Computed values

Formula  Space group  System  Method  Result
Sr₂CoO₃Cl  No. 13  -  r²SCAN+U  formation enthalpy -2.43 eV atom⁻¹
intermetallic Co₃Ni₂Rh  No. 189  double counting: fixed, kelvin: 600  PBEsol+DMFT at 600 K with a fixed double counting, paramagnetic  energy gap from paramagnetic DMFT 0.0 eV; DMFT mass renormalization 2.2; Sommerfeld parameter γ per f.u. in dynamical mean-field theory (DMFT) 114.5 mJ/(mol K²); maximum persistent local magnetic moment along one axis in the paramagnetic state (DMFT) 1.0 Bohr magnetons; largest DMFT instantaneous local moment m_inst along the spin quantisation axis 1.69 Bohr magnetons